DFT results

crystal	space group	system	method	remark	result
ZrB$_{2}$	#191	platinum interstitial migration	RPBE on r2SCAN geometries	not checked against measurements; may not be converged with the cell's size; a lower path may be missing	solution energy at the highest saddle (against bulk Pt) 11.23 eV
Zr	P63/mmc	Be migration by the interstitial mechanism	RPBE on r2SCAN geometries	not checked against measurements	solution energy at the highest saddle (against bulk Be) 2.04 eV
Hf	#194	manganese interstitial migration	DFT-r2SCAN	not checked against measurements	solution energy at the highest saddle (against bulk Mn) 2.48 eV